Computed values

crystal & symmetry & system & functional & result \\
\hline
cubic CrSn12 & Im-3, No. 204 & - & DFT-PBEsol & elastic constant C44 7.96 GPa; largest spin moment on one atom 3.556 μB; Poisson's ratio (Hill average) 0.414; longitudinal speed of sound in a polycrystal 3.003 km/s; transverse speed of sound in a polycrystal 1.149 km/s; elastic Debye temperature 131.9 K \\
trigonal ordered Si0.5Sn0.5 & P3m1, No. 156 & - & GFN1-xTB (tight binding) & elastic constant C44 20.89 GPa; Poisson's ratio (Hill average) 0.322; Vickers hardness (empirical estimate) 3.599 GPa; longitudinal speed of sound in a polycrystal 4.516 km/s; transverse speed of sound in a polycrystal 2.312 km/s; elastic Debye temperature 256.0 K \\
rhombohedral ScBi2FeO6 & R-3, No. 148 & - & MACE-MPA-0 (machine-learned potential) & elastic constant C44 42.36 GPa; Poisson's ratio (Hill average) 0.274; longitudinal speed of sound in a polycrystal 4.706 km/s; transverse speed of sound in a polycrystal 2.626 km/s; elastic Debye temperature 364.1 K \\
tetragonal EuMgBi2 & I4/mmm, No. 139 & - & DFT-PBEsol & elastic constant C44 28.91 GPa; largest spin moment on one atom 6.835 μB; Poisson's ratio (Hill average) 0.222; longitudinal speed of sound in a polycrystal 2.926 km/s; transverse speed of sound in a polycrystal 1.749 km/s; elastic Debye temperature 188.1 K \\
rhombohedral Co5PdCu2 & R3m, No. 160 & - & SevenNet-l3i5 (machine-learned potential) & elastic constant C44 50.59 GPa; Poisson's ratio (Hill average) 0.352; longitudinal speed of sound in a polycrystal 5.453 km/s; transverse speed of sound in a polycrystal 2.607 km/s; elastic Debye temperature 383.3 K \\
Mg3PN3 & P63/mmc & - & DFT-PBEsol & elastic constant C44 82.46 GPa; Poisson's ratio (Hill average) 0.302; longitudinal speed of sound in a polycrystal 7.805 km/s; transverse speed of sound in a polycrystal 4.156 km/s; elastic Debye temperature 587.7 K \\
trigonal Hf4Sb2AsP & P-3m1, No. 164 & - & SevenNet-0 (machine-learned potential) & elastic constant C44 56.08 GPa; Poisson's ratio (Hill average) 0.377; longitudinal speed of sound in a polycrystal 3.737 km/s; transverse speed of sound in a polycrystal 1.660 km/s; elastic Debye temperature 201.4 K \\
CoNi3 & I4/mmm & on the lattice of PtNi3 & PET-OMat-S (machine-learned potential) & elastic constant C44 87.61 GPa; Poisson's ratio (Hill average) 0.266 \\
hexagonal Pt5Au & P-62m, No. 189 & - & SevenNet-l3i5 (machine-learned potential) & elastic constant C44 40.70 GPa; Poisson's ratio (Hill average) 0.388; longitudinal speed of sound in a polycrystal 3.617 km/s; transverse speed of sound in a polycrystal 1.547 km/s; elastic Debye temperature 205.8 K \\
tetragonal FePd3Ni12 & P4/mmm, No. 123 & - & MACE-MPA-0 (machine-learned potential) & elastic constant C44 122.6 GPa; Poisson's ratio (Hill average) 0.303; longitudinal speed of sound in a polycrystal 5.793 km/s; transverse speed of sound in a polycrystal 3.081 km/s; elastic Debye temperature 449.0 K \\
trigonal B6PBi3Sb2 & P3m1, No. 156 & - & DFT-PBEsol & elastic constant C44 68.01 GPa; Poisson's ratio (Hill average) 0.196; longitudinal speed of sound in a polycrystal 5.142 km/s; transverse speed of sound in a polycrystal 3.161 km/s; elastic Debye temperature 396.4 K \\
rhombohedral Hf2Mn3Ru & R-3m, No. 166 & - & PET-OMat-S (machine-learned potential) & elastic constant C44 52.43 GPa; Poisson's ratio (Hill average) 0.376; longitudinal speed of sound in a polycrystal 4.274 km/s; transverse speed of sound in a polycrystal 1.905 km/s; elastic Debye temperature 260.3 K \\
tetragonal CeIrAl4Ga2 & P4/mmm, No. 123 & - & DFT-r2SCAN & elastic constant C44 69.51 GPa; Poisson's ratio (Hill average) 0.251; longitudinal speed of sound in a polycrystal 5.364 km/s; transverse speed of sound in a polycrystal 3.092 km/s; elastic Debye temperature 388.1 K \\
cubic ScPtAgAl & F-43m, No. 216 & - & DFT-HSE06 & elastic constant C44 37.96 GPa; Poisson's ratio (Hill average) 0.393; longitudinal speed of sound in a polycrystal 4.342 km/s; transverse speed of sound in a polycrystal 1.823 km/s; elastic Debye temperature 239.8 K \\
tetragonal Sc4BiS3 & I4/mmm, No. 139 & - & MACE-MPA-0 (machine-learned potential) & elastic constant C44 29.38 GPa; Poisson's ratio (Hill average) 0.268; longitudinal speed of sound in a polycrystal 5.239 km/s; transverse speed of sound in a polycrystal 2.951 km/s; elastic Debye temperature 358.1 K \\
hexagonal Ba3Mg3In2Ga & P-62m, No. 189 & - & PET-OMAD-S (machine-learned potential) & elastic constant C44 21.26 GPa; Poisson's ratio (Hill average) 0.333; longitudinal speed of sound in a polycrystal 2.915 km/s; transverse speed of sound in a polycrystal 1.459 km/s; elastic Debye temperature 154.4 K \\